Simulation summary

Q: What does rev-vdW-DF2 give for a 2D sheet of CrFeBr6 (R3) (2 layers) (remark: not the ground state)?
A: The electron affinity is 6.38 eV.

Q: What does GGA-PBEsol give for a (100)-oriented surface of WTiO4 (Pmma) (5.9 Å film)?
A: The mean distance to the nearest neighbour is 1.860 Å, the distance between the film's outermost nuclei is 5.170 Å and the shortest distance between two atoms is 1.753 Å.

Task: estimate the MACE-MPA-0 (machine-learned potential) result for the (010) surface of Zn4S3Se (Cm) (7.8 Å film).
Answer: surface energy 0.39 J/m²

Q: What does rev-vdW-DF2 give for CsSrBrCl2 (P4mm)?
A: The bulk modulus is 20 GPa.

Task: estimate the PBE+D3(BJ) result for a sheet of 1T-Nb2CS2 (P-3m1) (2 layers).
Answer: cleavage energy 0.60 J/m²

Task: estimate the GGA-PBEsol result for the (10-10) surface of SnGe (P63mc) (7.5 Å film, hydrogen-capped).
Answer: distance between the film's outermost nuclei other than H 4.895 Å and shortest distance between two atoms other than H 2.625 Å

Task: estimate the MACE-MPA-0 (machine-learned potential) result for TiRuO4 (I4_1md) (remark: without LO-TO splitting).
Answer: highest zone-center phonon frequency 719 cm⁻¹

When bulk MoTe2 (P63/mmc) is measured, the band gap is 1.0 eV (single crystal, resistivity versus temperature).
Task: estimate the r²SCAN result for a (001)-oriented surface of molybdenum ditelluride (MoTe2) (Pa-3) (13.5 Å film).
Answer: computed band gap 0.00 eV